{"compound": "a-GaZnO (Ga:Zn = 1:5)", "system": "Zn atom (bonded to 4 O at 1.93 to 2.03 Å) (the higher in coupling of 2 such), quenched sample no. 3, free of defects", "method": "r²SCAN with semicore states", "remark": "such values missed their lab check; a learned potential made the glass", "nuclear quadrupole coupling constant C_Q of ⁶⁷Zn [MHz]": 21.3}
{"compound": "amorphous In-Zn oxide (In:Zn = 1:5)", "system": "Zn atom (bonded to 4 O; 3.86 Å from the defect) at an O vacancy holding one H (charge +1; as H on metal; the missing O was bonded to 4 Zn; nearest metals Zn at 1.9 Å, Zn at 2.0 Å, Zn at 2.1 Å, Zn at 2.1 Å and Zn at 3.5 Å)", "method": "r2SCAN", "remark": "such values missed their lab check; a learned potential made the glass", "nuclear quadrupole coupling constant C_Q of ⁶⁷Zn [MHz]": 14.7, "EFG asymmetry parameter η": 0.45}